{"formula": "Li2PdIn", "sg": "F-43m, No. 216", "case": "under uniaxial strain of +2% in the [111] direction", "xc": "RPBE", "volume per atom [Å³ per atom]": 18}
{"formula": "ZrWGe2", "sg": "Immm", "case": "on the lattice of ZrTaGe2", "xc": "DFT (PBEsol)", "N(E) within ~0.2 eV of E_F [states/eV per atom]": 0.648, "avg. Fermi velocity v_F [10⁵ m/s]": 5.145}
{"formula": "ScGe2SbTe5", "sg": "P3m1", "xc": "DFT-LDA", "remark": "doubtful: it includes the strain energy of another functional's geometry", "ΔH_f [eV/atom]": -0.4}
{"formula": "HfIr2", "sg": "Fd-3m, No. 227", "xc": "PET-OMat-S (machine-learned potential)", "isotropic aggregate V_P [km s⁻¹]": 4.499, "S-wave velocity of the polycrystalline material [km s⁻¹]": 2.252, "elastic Debye temperature θ_D [K]": 293.2}
{"formula": "Ti2CO2", "sg": "I-4m2", "xc": "BLYP", "minimum optical phonon frequency ω_min at the Γ point (imaginary modes negative) [1/cm]": 150.6}
{"formula": "AgMg4As3", "sg": "P-6m2, No. 187", "xc": "PET-OMAD-S (machine-learned potential)", "ΔH_f [eV/atom]": -0.2}
{"formula": "Se (selenium)", "sg": "P3_121, No. 152", "case": "under uniaxial strain of +1% in the [0001] direction", "xc": "PBE+D3(BJ)", "directionally averaged hole effective mass (harmonic mean) [m_0]": 0.232, "measured": "unstrained Se (trigonal, P3121): hole mass = 1.4 m_e (density-of-states)"}
{"formula": "In2Ga6Se5S3", "sg": "P3m1, No. 156", "xc": "PBE+D3(BJ)", "lattice parameter a [angstrom]": 3.774, "c-axis lattice parameter [angstrom]": 31.89, "theoretical density [g/cm^3]": 4.808, "⟨d_NN⟩ [angstrom]": 2.476, "smallest first-neighbour distance of indium [angstrom]": 2.508, "maximum first-shell In–neighbour separation r_max [angstrom]": 2.617}
{"formula": "MgCd3S2Se2", "sg": "P3m1, No. 156", "xc": "revPBE", "electron effective mass [m_0]": 0.13}
{"formula": "SnO (stannous oxide)", "sg": "Pmn2_1, No. 31", "xc": "MACE-MPA-0 (machine-learned potential)", "remark": "doubtful: it includes the strain energy of another functional's geometry", "ΔH_f [eV/atom]": -1.3, "measured": "SnO (P4/nmm): formation enthalpy = -68.4 kcal/mol (single crystal, 298 K)"}
{"formula": "KInSn", "sg": "F-43m, No. 216", "xc": "SCAN", "volume per atom [Å³ per atom]": 33}
{"formula": "Sc4AlGaN6", "sg": "P4/nmm, No. 129", "xc": "DFT (PBEsol)", "calculated energy gap [eV]": 0.2}
{"formula": "Ti2CuAl", "sg": "P4/mmm, No. 123", "case": "(001) in-plane biaxial strain of -1%", "xc": "DFT-LDA", "N(E) within ~0.2 eV of E_F [states/eV per atom]": 1.007}
{"formula": "SrPbRu2O6", "sg": "P4/mmm, No. 123", "xc": "DFT (PBE)", "volume per atom [Å³ per atom]": 13}
{"formula": "TaNb3S8", "sg": "P2/m, No. 10", "case": "(001) in-plane biaxial strain of -2%", "xc": "PBE+D3(BJ)", "volume per atom [Å³ per atom]": 18}
{"formula": "Tl3Mg", "sg": "P6_3/mmc, No. 194", "case": "under uniaxial strain of -1.5% in the [11-20] direction", "xc": "DFT-LDA", "remark": "doubtful", "N(E) within ~0.2 eV of E_F [states/eV per atom]": 0.453}